Computed values

reaction Mo((CH3)3CN)2(N(CH3)2)2* → Mo(CH3C(CH2)(CH3)N)((CH3)3CN)(N(CH3)2)2* + H* on Si-terminated Mo5Si3(110) by r2SCAN+rVV10//rev-vdW-DF2 (remark: the same calculation in rev-vdW-DF2 missed its lab check; the barrier may be too low, as DFT didn't follow the whole path) -> E_TS − E_IS, with the adsorbed reactant as initial state 1.14 eV, E_TS relative to the gas-phase reactant -1.46 eV